Calculations on In2 S1 Te2 (I41md) with DFT-r2SCAN yield an E_f of -0.48 eV/atom.
Calculations on AlPS4 (I222) with rev-vdW-DF2 yield an E_f of -0.68 eV/atom.
Calculations on hexagonal zirconium monoxide with DFT-PBEsol yield an E_f of -2.79 eV/atom.
Calculations on Pb5 S4 Te1 (P3m1) with optB88-vdW (remark: doubtful: it includes the strain energy of another functional's geometry) yield an E_f of -0.48 eV/atom.
Calculations on I4 Mg1 Rb2 (I4/mmm) with PET-MAD-S 1.6 (machine-learned potential) yield an E_f of -1.64 eV/atom.
With PET-OMat-S (machine-learned potential), we obtain for Nb1 V4 Zr1 (F-43m) an E_f of 0.00 eV/atom.
Calculations on Al1 B4 N3 P2 (Imm2) with optB88-vdW yield an E_f of -0.41 eV/atom.
Calculations on Lu4 S3 Te3 (Pm) with vdW-DF2 yield an E_f of -1.72 eV/atom.
Calculations on Ag1 Hf4 Zn1 (P4/mmm) with DFT (LDA) (remark: doubtful: it includes the strain energy of another functional's geometry) yield an E_f of -0.14 eV/atom.
With vdW-DF3-opt1, we obtain for Ag1 Ca1 I1 S1 (R-3m) an E_f of -1.37 eV/atom.
Calculations on Sr2MgTe3 (P-3m1) with DFT (LDA) yield an E_f of -1.44 eV/atom.
With PET-OMat-S (machine-learned potential), we obtain for Ag3 Cu1 Ni1 (Cm) an E_f of 0.15 eV/atom.